Computed values

clean TiN(100), reaction [C8H17O3P]H* + MoCl5 → [C8H17O3P]MoCl4* + HCl at a full inhibitor layer of octylphosphonic acid (bound by OctPO3H2 → PC8H18O3* + ½ H2; 5.0 per nm²), 1.78 nm² surface unit cell / optB88-vdW//r2SCAN+rVV10 (remark: not checked against measurements; a higher saddle may lie on the way; the adsorbed precursor is ionized, so this holds only at about one per cell) / activation barrier (from the adsorbed state) 1.68 eV
bare (0001) face of ruthenium, reaction Ru(tmm)(CO)3 → C7H5O3Ru* + H* (by C-H scission; Ru(tmm)(CO)3 = tricarbonyl(trimethylenemethane)ruthenium) at a full inhibitor layer of imidazole (bound by imidazole → C3H3N2* + ½ H2; 4.4 per nm²), less one molecule per cell,, 1.57 nm² supercell, gas pressure 10 Pa / transition-state theory on r2SCAN+rVV10 (remark: not checked against measurements; assumes that the H is carried off; the top may be a constrained point on the way into the layer; with estimated vibrations) / log10 of the net rate per site in s⁻¹, ignoring competing reactions (150 °C) 1.1 / log10 of the net rate per site in s⁻¹, ignoring competing reactions (250 °C) 0.7 / log10 of the net rate per site in s⁻¹, ignoring competing reactions (350 °C) 0.4
bare (110) face of tungsten, bis(diethylamino)silane adsorbed on a full inhibitor layer of butanethiol (bound by BuSH → C4H9S* + ½ H2; 6.1 per nm²), less one molecule per cell,, 1.48 nm² surface unit cell / r2SCAN+rVV10 (remark: not checked against measurements; the reference layer relaxed to a lower form) / molecular adsorption energy (negative if bound) -0.60 eV
amorphous SiO2 with 4.1 OH per nm², reaction O-H* + RuCpEt(CO)2 → O-Ru(C5H5)(CO)2* + C2H6 (RuCpEt(CO)2 = dicarbonyl(cyclopentadienyl)(ethyl)ruthenium) at a full inhibitor layer of bis(dimethylamino)dimethylsilane (bound by SiMe2(NMe2)2 + H* → SiC4H12N* + C2H7N; 2.1 per nm²), 1.45 nm² cell, gas at 10 Pa / transition-state theory on optB88-vdW//r2SCAN+rVV10 (remark: not checked against measurements; a structure isn't fully relaxed; from a constrained structure, not a true saddle; one patch of a glass that a learned potential made; the final products' energy is unknown; the slab has a lower form; with estimated vibrations) / log10 of the net rate per site in s⁻¹, ignoring competing reactions (150 °C) -31.4 / log10 of the net rate per site in s⁻¹, ignoring competing reactions (250 °C) -25.6 / log10 of the net rate per site in s⁻¹, ignoring competing reactions (350 °C) -21.7
amorphous HfO2 with 6.7 OH per nm², reaction O-H* + HfCpCl3 → O-Hf(C5H5)Cl2* + HCl (HfCpCl3 = trichloro(cyclopentadienyl)hafnium) at a full inhibitor layer of acetylacetone (enol) (bound by Hacac + OH* → C5H7O2* + H2O; 3.3 per nm²), less one molecule per cell,, 1.19 nm² cell / r2SCAN+rVV10 (remark: not checked against measurements; one patch of a glass that a learned potential made; the inhibitors move aside, over an unknown barrier) / reaction energy (from the separated reactants to the separated products) 0.25 eV
amorphous MoO3 with 4.1 OH per nm² (a model of molybdenum's native oxide), MoCl5 adsorbed on a full inhibitor layer of pyridine (bound by pyridine → C5H4N* + H*; 2.0 per nm²), 1.46 nm² cell / HSE06-D3(BJ)//r2SCAN+rVV10 (remark: not checked against measurements; includes a rearrangement of the surface; its electronic state is in doubt; one patch of a glass that a learned potential made) / molecular adsorption energy (negative if bound) -1.82 eV
amorphous Si3N4 slab terminated by F (4.3 per nm²) and NH (4.3 per nm²), bis(ethylcyclopentadienyl)ruthenium adsorbed, 1.16 nm² surface unit cell / rev-vdW-DF2//r2SCAN+rVV10 (remark: not checked against measurements; crowded by its periodic images; one patch of a glass that a learned potential made; the slab has a lower form) / molecular adsorption energy (negative if bound) -0.76 eV
bare Cu(111), reaction C3H7O* → C3H7* + O* at a full inhibitor layer of isopropanol (bound by iPrOH → C3H7O* + ½ H2; 3.4 per nm²), 1.48 nm² cell / rev-vdW-DF2//r2SCAN+rVV10 (remark: r2SCAN+rVV10 missed its lab check on layers' densities and losses) / activation barrier 1.81 eV
amorphous Al2O3 surface with 7.2 F atoms per nm², reaction Ru(PhEt)(Et-chd) → Ru(PhEt)* + Et-chd (Ru(PhEt)(Et-chd) = (1-ethyl-1,4-cyclohexadiene)(ethylbenzene)ruthenium), 1.11 nm² surface unit cell / ωB97M-V//r2SCAN+rVV10 (remark: not checked against measurements; one patch of a glass that a learned potential made; the slab has a lower form) / reaction energy (from the separated reactants to the adsorbed products) 0.21 eV / reaction energy (from the separated reactants to the separated products) 0.76 eV / desorption energy of the gaseous product 0.55 eV
bare Mo(110), reaction C3H9Si* → CH3* + C2H6Si* at a full inhibitor layer of chlorotrimethylsilane (bound by SiMe3Cl → SiC3H9* + Cl*; 2.0 per nm²), 1.54 nm² cell / r2SCAN+rVV10 (remark: this method missed its lab check on layers' densities and losses; the products may lie far above their lowest places) / reaction energy (to the adsorbed products) 0.09 eV